DFT results

Formula	Case	Functional	Remark	Integrated s spin density within the atom's PAW sphere [electrons]
amorphous InGaZnO4 of low density (5.53 g/cm³)	H atom (neighbours Zn at 1.79 Å (which has 4 O), Zn at 1.82 Å (4 O); nearest O at 2.42 and 2.57 Å) with the most spin in its sphere at interstitial H (charge 0; as H on metal; nearest metals Zn at 1.8 Å, Zn at 1.8 Å, Zn at 3.4 Å, Zn at 3.4 Å and Ga at 3.5 Å)	LAK on r2SCAN geometries	a learned potential made the glass; this form is never the stable one in HSE06	0.233